Pd3InSn (C2/m) / SevenNet-0 (machine-learned potential) / volume 17.8 Å³/atom
MgRh2In (Fm-3m) / PET-OMAD-S (machine-learned potential) / volume 15.4 Å³/atom
AuZn2Ga (P4/mmm) / PET-MAD-S 1.6 (machine-learned potential) / volume 16.0 Å³/atom
Ir5Rh4 (Immm) / MACE-MPA-0 (machine-learned potential) / volume 14.3 Å³/atom